Computed values

Formula & Symmetry & Case & experimental value & Theory & Result \\
\hline
TiN (titanium mononitride) & - & fixed InN cell & unstrained TiN (NaCl type, Fm-3m): Young's modulus = 390 GPa; unstrained TiN (cubic, Fm-3m): shear modulus = 192 GPa & DFT (PBE) & density of states N(E) averaged over approximately E$_F$ ± 0.2 eV 0.699 states/eV per atom; mean carrier speed at the Fermi energy 4.757 10⁵ m/s; Voigt–Reuss–Hill shear modulus 34.95 GPa; Hill Young's modulus E$_H$ 82.29 GPa; single-crystal elastic constant C11 44.41 GPa; single-crystal elastic constant C12 41.55 GPa \\
TaNb$_3$N$_4$ & P$\bar{6}$m2 & +1% (10$\bar{1}$0) biaxial strain & - & MACE-MPA-0 (machine-learned potential) & E$_{strain}$ 4.389 meV atom⁻¹; half-trace of the in-plane stress tensor (compression negative) 6.411 GPa \\
TaMo$_2$ & Fmmm & - & - & DFT (PBEsol) & atomic volume 16.0 Å3/atom \\
PbHCl & P6$_3$/mmc & - & - & PET-OMAD-S (machine-learned potential) & atomic volume 19.0 Å3/atom \\